rev-vdW-DF2 gives Nb7P4 in C2/m (remark: not checked against measurements) a free energy of formation from the elements (solid Nb + black phosphorus) at 200 °C, harmonic approximation of -0.869 eV atom⁻¹, a free energy of formation from the elements (solid Nb + black phosphorus) at 300 °C, harmonic approximation of -0.863 eV atom⁻¹ and a free energy of formation from the elements (solid Nb + black phosphorus) at 400 °C, harmonic approximation of -0.857 eV atom⁻¹. RPBE//rev-vdW-DF2 gives arsenopyrite-type P2Rh (remark: not checked against measurements) a free energy of formation from the elements (solid Rh + black phosphorus) at 200 °C, harmonic approximation of -0.625 eV atom⁻¹, a free energy of formation from the elements (solid Rh + black phosphorus) at 300 °C, harmonic approximation of -0.618 eV atom⁻¹ and a free energy of formation from the elements (solid Rh + black phosphorus) at 400 °C, harmonic approximation of -0.612 eV atom⁻¹. rev-vdW-DF2 gives F4V in #14 (remark: not checked against measurements; has imaginary modes; open d shells are described poorly without a U) a harmonic formation free energy at 200 °C relative to solid V and gaseous F2 at 1 bar of -2.558 eV atom⁻¹, a harmonic formation free energy at 300 °C relative to solid V and gaseous F2 at 1 bar of -2.495 eV atom⁻¹ and a harmonic formation free energy at 400 °C relative to solid V and gaseous F2 at 1 bar of -2.432 eV atom⁻¹. RPBE//rev-vdW-DF2 predicts that AlB2-type TaB2 in P6/mmm (remark: not checked against measurements) has a harmonic ΔG of formation at 200 °C of -0.638 eV atom⁻¹, a harmonic ΔG of formation at 300 °C of -0.637 eV atom⁻¹ and a harmonic ΔG of formation at 400 °C of -0.637 eV atom⁻¹. rev-vdW-DF2 gives HNi2 in #164 (remark: not checked against measurements) a harmonic formation free energy at 200 °C relative to solid Ni and gaseous H2 at 1 bar of 0.090 eV atom⁻¹, a harmonic formation free energy at 300 °C relative to solid Ni and gaseous H2 at 1 bar of 0.109 eV atom⁻¹ and a harmonic formation free energy at 400 °C relative to solid Ni and gaseous H2 at 1 bar of 0.129 eV atom⁻¹. rev-vdW-DF2 predicts that BIr in #63 (remark: not checked against measurements) has a harmonic ΔG of formation at 200 °C of -0.215 eV atom⁻¹, a harmonic ΔG of formation at 300 °C of -0.218 eV atom⁻¹ and a harmonic ΔG of formation at 400 °C of -0.221 eV atom⁻¹. RPBE//rev-vdW-DF2 predicts that AlCu4 in #198 (remark: not checked against measurements) has a harmonic ΔG of formation at 200 °C of -0.125 eV atom⁻¹, a harmonic ΔG of formation at 300 °C of -0.126 eV atom⁻¹ and a harmonic ΔG of formation at 400 °C of -0.127 eV atom⁻¹. optB88-vdW//rev-vdW-DF2 gives hexagonal NTa2 in #162 (remark: not checked against measurements) a harmonic formation free energy at 200 °C relative to solid Ta and gaseous N2 at 1 bar of -0.834 eV atom⁻¹, a harmonic formation free energy at 300 °C relative to solid Ta and gaseous N2 at 1 bar of -0.799 eV atom⁻¹ and a harmonic formation free energy at 400 °C relative to solid Ta and gaseous N2 at 1 bar of -0.764 eV atom⁻¹.